Simulation summary

Calculations on an inhibitor layer of bis(dimethylamino)dimethylsilane (bound by SiMe2(NMe2)2 + H* → SiC4H12N* + C2H7N) on amorphous Ta$_2$O$_5$ with 4.7 OH/nm² (1.27 nm² cell) with optB88-vdW//r2SCAN+rVV10 (remark: r2SCAN+rVV10 missed its lab check on layers' densities and losses; one patch of a glass that a learned potential made; the slab has a lower form) yield a coverage at saturation, defined by site exhaustion or by further molecules gaining over 1.0 eV less than the first of 3.1 molecules per nm².

With rev-vdW-DF2//r2SCAN+rVV10, we obtain for an inhibitor layer of 1,2-ethanedithiol (bound by ethanedithiol + OH* → C2H5S2* + H2O) on amorphous Al$_2$O$_3$ with 7.2 OH/nm² (1.11 nm² cell) (remark: r2SCAN+rVV10 missed its lab check on layers' densities and losses; one patch of a glass that a learned potential made; the full layer is unfavourable at 200 °C and 100 Pa; the slab has a lower form) a coverage at saturation, defined by site exhaustion or by further molecules gaining over 0.5 eV less than the first of 2.7 molecules per nm².

With r2SCAN+rVV10, we obtain for an inhibitor layer of trimethoxy(phenyl)silane (bound by SiPh(OMe)3 + H* → SiC8H11O2* + CH4O) on amorphous Si$_3$N$_4$ film surface with NH$_2$ and NH site densities of 4.3 and 4.3 nm⁻², respectively (1.16 nm² cell) (remark: this method missed its lab check on layers' densities and losses; one patch of a glass that a learned potential made; the slab has a lower form; this layer may not form) a coverage at saturation, defined by site exhaustion or by further molecules gaining over 0.5 eV less than the first of 1.7 molecules per nm².

Calculations on an inhibitor layer of butylphosphonic acid (bound by BuPO3H2 → PC4H10O3* + ½ H2) on bare molybdenum(110) (1.54 nm² cell) with r2SCAN+rVV10 (remark: this method missed its lab check on layers' densities and losses) yield a coverage at saturation, defined by site exhaustion or by further molecules gaining over 2.0 eV less than the first of 5.9 molecules per nm².

With optB88-vdW//r2SCAN+rVV10, we obtain for an inhibitor layer of ethanethiol (bound by EtSH → C2H5S* + ½ H2) on bare tungsten(110) (1.48 nm² cell) (remark: r2SCAN+rVV10 missed its lab check on layers' densities and losses; the full layer's count is a toss-up) a coverage at saturation, defined by site exhaustion or by further molecules gaining over 2.0 eV less than the first of 6.1 molecules per nm².

Calculations on an inhibitor layer of phenylphosphonic acid (bound by PhPO3H2 → PC6H6O3* + ½ H2) on bare ruthenium(0001) (1.57 nm² cell) with rev-vdW-DF2//r2SCAN+rVV10 (remark: r2SCAN+rVV10 missed its lab check on layers' densities and losses) yield a coverage at saturation, defined by site exhaustion or by further molecules gaining over 2.0 eV less than the first of 1.9 molecules per nm².

With optB88-vdW//r2SCAN+rVV10, we obtain for an inhibitor layer of ethanol (bound by EtOH → C2H5O* + H*, opening a bond of the surface) on methylated amorphous SiO2 (a model of SiOCH), with 2.8 Si-CH3 and 1.4 OH per nm² (1.45 nm² cell) (remark: r2SCAN+rVV10 missed its lab check on layers' densities and losses; one patch of a glass that a learned potential made; sensitive to the site; the slab may have a lower form; this layer may not form) a coverage at saturation, defined by site exhaustion or by further molecules gaining over 0.8 eV less than the first of 3.4 molecules per nm².

Calculations on an inhibitor layer of benzaldehyde (bound by benzaldehyde → C7H5O* + ½ H2) on bare copper(111) (1.48 nm² cell) with r2SCAN+rVV10 (remark: this method missed its lab check on layers' densities and losses; the full layer is unfavourable at 200 °C and 100 Pa; this layer may not form) yield a coverage at saturation, defined by site exhaustion or by further molecules gaining over 0.5 eV less than the first of 4.7 molecules per nm².